At the DFT-r2SCAN level, scandium impurity at the CSL Σ3 (111)[1-10] symmetric tilt boundary in face-centred cubic copper (X_Cu substitutional at the GB, distance to GB plane 2.1 Å, one X atom per 0.66 nm²) (remark: this method missed its lab check) shows a solute segregation energy, referenced to a substitutional site in bulk Cu (negative values favour segregation) of 0.05 eV.

At the DFT-r2SCAN level, Ti at the coincidence boundary between Cu (001) and TiN (001) (solute replacing the most open Cu atom, one per 0.83 nm², 13:9 surface-cell coincidence, 33.7° rotation, strain on TiN 1.5% and 1.5%) (remark: not checked against measurements; an idealized interface, with no sites tried inside the TiN) shows a solute segregation energy, referenced to a substitutional site in bulk Cu (negative values favour segregation) of -0.81 eV.

At the DFT-r2SCAN level, Bi at the coincidence boundary between Cu (111) and Ru (0001) (occupying the Cu lattice site 3.2 Å from the boundary plane, 0.72 nm² of interface per impurity atom, 13:12 surface cell coincidence, in-plane misorientation 16.1°, Ru slab strained by -2.7% and -2.7%) (remark: not checked against measurements; an idealized interface, with no sites tried inside the Ru) shows a solute segregation energy, referenced to a substitutional site in bulk Cu (negative values favour segregation) of -0.04 eV.

According to DFT-r2SCAN, interfacial Mn at coincident Cu(111)/3C-SiC(-1-1-1) (C-terminated) (areal solute density 1/0.72 nm⁻², commensurate 13:9 surface cells, θ = 13.9°, ε(SiC) = -1.4%, -1.4%) (remark: not checked against measurements; an idealized interface, with no sites tried inside the SiC) has a segregation energy at the most stable site, relative to a substitutional site in bulk Cu (negative = favorable segregation) of -0.72 eV.

According to DFT-PBEsol, Ti at the coincidence interface of Cu(111) with N-terminated WC-type TaN(0001) (one solute atom per 0.66 nm², matched at 4:3 surface cells, rotated by 30°, TaN strained by -0.6% and -0.6%) (remark: not checked against measurements; an idealized interface, with no sites tried inside the TaN; the two sides sheared, so it depends on the coverage) has a segregation energy at the most stable site, relative to a substitutional site in bulk Cu (negative = favorable segregation) of -3.01 eV.

According to r²SCAN+rVV10, atomic sulfur at the coherent boundary between (111)-oriented Cu and two-layer h-BN (solute replacing the most open Cu atom, one per 0.66 nm², 1:1 surface-cell coincidence, 0° rotation, strain on BN 0.7% and 0.7%) (remark: not checked against measurements; an idealized interface, with no sites tried inside the BN) has a solute segregation energy, referenced to a substitutional site in bulk Cu (negative values favour segregation) of -1.53 eV.

According to DFT-PBEsol, Au at the Cu(111)/bcc Ta(110) coincidence interface (A = 0.78 nm² per solute, coincidence lattice of 14:10 surface meshes, azimuthal rotation 10.2°, Ta strained by 3.1% and -2.7%) (remark: not checked against measurements; an idealized interface, with no sites tried inside the Ta) has a segregation energy at the most stable site, relative to a substitutional site in bulk Cu (negative = favorable segregation) of -0.40 eV.